Compound, System, Functional, Remark, Result
amorphous In-Ga oxide (In:Ga = 1:2), "O atom (bonded to 2 In and 2 Ga at 1.86 to 2.55 Å), defect-free, quenched sample 8", HSE06 on r2SCAN geometries, such values missed their lab check; a learned potential made the glass, ¹⁷O QCC (C_Q) 4.20 MHz
amorphous In-Ga-Zn-O (In:Ga:Zn = 2:3:1), "O atom (bonded to 2 In, 1 Ga and 1 Zn at 1.97 to 2.21 Å), defect-free, melt-quenched sample 3", HSE06 on r2SCAN geometries, "such values missed their lab check; a learned potential made the glass; the sign means little, as η is near 1", ¹⁷O QCC (C_Q) -1.89 MHz
a-In-Ga-O (cation ratio In:Ga = 3:1), "O atom (bonded to 2 In and 1 Ga at 1.90 to 2.18 Å), defect-free, melt-quenched sample 7", HSE06 on r2SCAN geometries, such values missed their lab check; a learned potential made the glass, ¹⁷O QCC (C_Q) 4.74 MHz
amorphous In-Ga-Zn-O (In:Ga:Zn = 3:1:1), "O atom (bonded to 4 In at 2.08 to 2.36 Å), defect-free, melt-quenched sample 7", DFT (r2SCAN), such values missed their lab check; a learned potential made the glass, ¹⁷O QCC (C_Q) -2.02 MHz; η_Q 0.12
a-Ga-Zn-O (cation ratio Ga:Zn = 2:1), "O atom (bonded to 3 Ga; 3.38 Å from the defect) at an O vacancy holding one H (charge +1; as H on metal; the missing O was bonded to 2 Ga and 1 Zn; nearest metals Ga at 1.7 Å, Zn at 1.8 Å, Ga at 3.0 Å, Zn at 3.3 Å and Ga at 3.5 Å)", HSE06 on r2SCAN geometries, such values missed their lab check; a learned potential made the glass, ¹⁷O QCC (C_Q) 6.16 MHz
amorphous In-Ga-Zn-O (In:Ga:Zn = 3:1:2), "O atom (bonded to 3 In and 1 Zn; 2.97 Å from the defect) at an O vacancy (charge 0; the missing O was bonded to 3 In; nearest metals In at 1.9 Å, In at 1.9 Å, In at 2.3 Å, Zn at 3.5 Å and Zn at 3.5 Å)", DFT (r2SCAN), such values missed their lab check; a learned potential made the glass, ¹⁷O QCC (C_Q) -2.72 MHz; η_Q 0.56
a-In-Ga-O (cation ratio In:Ga = 1:1), "O atom (bonded to 2 In and 2 Ga at 1.94 to 2.21 Å) (the lower in coupling of 2 such), defect-free, melt-quenched sample 8", DFT (r2SCAN), such values missed their lab check; a learned potential made the glass, ¹⁷O QCC (C_Q) 2.60 MHz; η_Q 0.29
a-In-Zn-O (cation ratio In:Zn = 2:1), "O atom (bonded to 2 In and 2 Zn; 3.16 Å from the defect) at an O vacancy holding two H (charge +2; as one H on metal and a hydroxyl; the missing O was bonded to 4 In; nearest metals In at 1.9 Å, In at 2.0 Å, In at 2.4 Å, In at 2.6 Å and In at 3.3 Å)", HSE06 on r2SCAN geometries, such values missed their lab check; a learned potential made the glass; includes a lasting rearrangement of the glass, ¹⁷O QCC (C_Q) 2.65 MHz
a-In-Ga-O (cation ratio In:Ga = 1:5), "O atom (bonded to 3 Ga; to 2 Ga without the defect; 3.96 Å from the defect) at interstitial H (charge +1; as a hydroxyl; nearest metals Ga at 2.4 Å, Ga at 2.5 Å, Ga at 2.9 Å, In at 3.0 Å and Ga at 3.1 Å)", LAK on r2SCAN geometries, such values missed their lab check; a learned potential made the glass; includes a lasting rearrangement of the glass, ¹⁷O QCC (C_Q) 5.01 MHz
amorphous In-Ga-Zn oxide (In:Ga:Zn = 2:1:3), "O atom (bonded to 2 In, 1 Ga and 1 Zn; 3.62 Å from the defect) at interstitial H (charge +1; as a hydroxyl; nearest metals In at 2.5 Å, In at 2.6 Å, Ga at 2.6 Å, Zn at 2.7 Å and In at 2.7 Å)", HSE06 on r2SCAN geometries, such values missed their lab check; a learned potential made the glass, ¹⁷O QCC (C_Q) 2.41 MHz
a-Ga-Zn-O (cation ratio Ga:Zn = 1:2), "O atom (bonded to 1 Ga and 2 Zn; 2.93 Å from the defect) at interstitial H (charge -1; as a hydroxyl; nearest metals Ga at 2.3 Å, Zn at 2.4 Å, Zn at 2.6 Å, Zn at 2.7 Å and Zn at 3.0 Å)", DFT (r2SCAN), "such values missed their lab check; a learned potential made the glass; metals trap two of the electrons, and in HSE06 such forms are almost never as stable as charge +1; includes a lasting rearrangement of the glass", ¹⁷O QCC (C_Q) -4.16 MHz; η_Q 0.69
amorphous In-Ga-Zn-O (In:Ga:Zn = 1:3:2), "O atom (of a hydroxyl; neighbours Zn at 1.95 Å (which has 5 O), In at 2.10 Å (6 O); H at 0.983 Å; 0.98 Å from the defect) at interstitial H (charge +1; as a hydroxyl; nearest metals Zn at 2.3 Å, In at 2.6 Å, Ga at 2.8 Å, Zn at 2.9 Å and Ga at 2.9 Å)", DFT (r2SCAN), "such values missed their lab check; a learned potential made the glass; includes a lasting rearrangement of the glass; the sign means little, as η is near 1", ¹⁷O QCC (C_Q) 6.02 MHz; η_Q 0.83
a-Ga-Zn-O (cation ratio Ga:Zn = 5:1), "O atom (bonded to 2 Ga and 1 Zn; to 3 Ga and 1 Zn without the defect; 1.33 Å from the defect) at an O vacancy (charge +2; the missing O was bonded to 3 Ga and 1 Zn; nearest metals Ga at 1.9 Å, Ga at 2.3 Å, Zn at 2.5 Å, Ga at 2.8 Å and Ga at 3.0 Å)", HSE06 on r2SCAN geometries, such values missed their lab check; a learned potential made the glass; includes a lasting rearrangement of the glass, ¹⁷O QCC (C_Q) 5.06 MHz
amorphous In-Ga-Zn-O (In:Ga:Zn = 2:1:1), "O atom (bonded to 1 In and 2 Ga; 2.72 Å from the defect) at an O vacancy with one H 3.4 Å away (charge -1; as H on metal; the missing O was bonded to 3 In and 1 Zn; the metals nearest to the vacant site are Ga at 1.6 Å, In at 1.7 Å, In at 2.4 Å, Zn at 3.0 Å and In at 3.6 Å)", LAK on r2SCAN geometries, "such values missed their lab check; a learned potential made the glass; metals trap two of the electrons, and in HSE06 such forms are almost never as stable as charge +1", ¹⁷O QCC (C_Q) 4.38 MHz
amorphous In-Ga-Zn-O (In:Ga:Zn = 4:2:3), "O atom (neighbours In at 2.04 Å (which has 5 O), In at 2.07 Å (5 O), In at 2.13 Å (5 O); 3.8 Å from the defect) at an O vacancy with one H 2.2 Å away (charge -1; as H on metal; the missing O was bonded to 1 In, 1 Ga and 2 Zn; the metals nearest to the vacant site are Zn at 1.4 Å, Ga at 1.5 Å, Zn at 2.0 Å, In at 2.4 Å and Zn at 3.4 Å)", HSE06 on r2SCAN geometries, "such values missed their lab check; a learned potential made the glass; it may ionize in a larger cell; metals trap two of the electrons, and in HSE06 such forms are almost never as stable as charge +1", ¹⁷O QCC (C_Q) 4.13 MHz; η_Q 0.71
amorphous In2O3, "O atom (bonded to 4 In; to 3 In without the defect; 3.76 Å from the defect) at interstitial H (charge -1; as a hydroxyl; nearest metals In at 2.5 Å, In at 2.6 Å, In at 2.7 Å, In at 2.8 Å and In at 2.9 Å)", LAK on r2SCAN geometries, "such values missed their lab check; a learned potential made the glass; it may ionize in a larger cell; metals trap two of the electrons, and in HSE06 such forms are almost never as stable as charge +1; includes a lasting rearrangement of the glass", ¹⁷O QCC (C_Q) 2.87 MHz